Calculated properties

(OH + H)/GaAs(110) at full coverage (one OH atop each surface Ga, one H atop each surface As), loss peak (mostly the O-H stretch of OH bonded to Ga) in the infrared difference spectrum (after less before, reacting groups only, field normal to the surface, 20 cm-1 line width) of the step O-H* + MoO2Cl2 → O-MoO2Cl* + HCl, supercell cross-section 1.4 nm²
functional: r2SCAN+rVV10
remark: the product may have lower forms
ω_harm: 3778 cm⁻¹

clean Rh(111) surface, band of the in-plane vibration of H bonded to three Rh (the higher in wavenumber of 2 such; one mode per cell) at the reacting site before the step Cl* + H* → HCl (earlier: HCl dissociates at a bond to H), supercell cross-section 1.0 nm²
functional: r2SCAN+rVV10
remark: such values missed their lab check in r2SCAN+rVV10
ω_harm: 804 cm⁻¹
harmonic wavenumber after deuteration (H → D): 569 cm⁻¹

amorphous InGaZnO4 with 6.9 OH/nm², band of the Sn-O stretch of O bonded to Ga, In and Sn (mixed with the In-O stretch of O bonded to Ga, In and Sn; Ga-O stretch of O bonded to Ga, In and Sn; one mode per cell) at the reacting site after the step O-SnMe3* + H2O → O-SnMe2(OH)* + CH4 (earlier: SnMe4 binds at O-H and loses Me as CH4), supercell cross-section 1.2 nm²
functional: rev-vdW-DF2
remark: such values missed their lab check in r2SCAN+rVV10; one small patch, and a learned potential made the glass; the product may have lower forms
ω_harm: 481 cm⁻¹

wurtzite GaN, P at the N position neighboring S at the N position (P_N–S_N), charge +1, C1 symmetry, local vibrational mode: the 2nd highest of 3, in a phonon gap
functional: PBEsol at r2SCAN's lattice
remark: its lab check passed, but had no case like this
harmonic vibrational wavenumber: 470 cm⁻¹

amorphous SiO2 with 4.1 OH/nm², band of the bend of OH bonded to Si (the highest in wavenumber of 3 such; one mode per cell) at the reacting site before the step O-H* + SiMe3(OEt) → O-SiMe2(OEt)* + CH4, supercell cross-section 1.5 nm²
functional: DFT (PBEsol)
remark: such values missed their lab check in r2SCAN+rVV10; one small patch, and a learned potential made the glass
ω_harm: 1176 cm⁻¹

clean Mo(110) surface, band of the C-H stretch of CH2 bonded to two Mo and O (the lower in wavenumber of 2 such; one mode per cell) at the reacting site after the step OMe* → H2C=O* + H* (earlier: OMe is adsorbed alone), supercell cross-section 1.1 nm²
functional: r2SCAN+rVV10
remark: such values missed their lab check in r2SCAN+rVV10; the product may have lower forms
ω_harm: 2491 cm⁻¹
0→1 transition wavenumber (Morse oscillator estimate): 2354 cm⁻¹
harmonic wavenumber after deuteration (H → D): 1819 cm⁻¹

bare buckled-dimer Si(100)-p(2×2) surface, band of the bend of CH bonded to two C and Hf (mixed with the C-C stretch of CH bonded to two C and Hf; the 3rd highest in wavenumber of 6 such; one mode per cell) at the reacting site after the step HfCp(NMe2)3 → Hf(C5H5)(NMe2)2* + NMe2*, supercell cross-section 1.2 nm²
functional: rev-vdW-DF2
remark: the product may have lower forms
ω_harm: 1064 cm⁻¹

β-Si3N4(0001) with 6.0 NH2 and 6.0 NH per nm², band of the antisymmetric N-H stretch of NH2 bonded to Si (one mode per cell) at the reacting site before the step N-HfCl3* + N2H4 → N-HfCl2(NHNH2)* + HCl (earlier: HfCl4 binds at N-H and loses Cl as HCl), 1.5 nm² cell
functional: DFT (PBEsol)
remark: such values missed their lab check in r2SCAN+rVV10
ω_harm: 3547 cm⁻¹